Simulation summary

When ordered PbGe3.5Si0.5 in Cm is calculated with LDA+SOC, the DOS within ~0.4 eV of E_F is 0.122 states/eV per atom. When Se5 Sn3 Te1 in R3 (biaxially strained by -1.5% in the (0001) plane) is calculated with r2SCAN+rVV10, the calculated E_g^dir is 0.826 eV. When NiSi in Pmmn is calculated with rev-vdW-DF2, the DOS within ~0.2 eV of E_F is 0.287 states/eV per atom and the mean carrier speed at the Fermi energy is 5.786 10⁵ m/s. When ordered GaSe0.5S0.5 in R3m (biaxially strained by +1% in the (0001) plane) is calculated with r2SCAN-L, the calculated E_g^dir is 1.380 eV.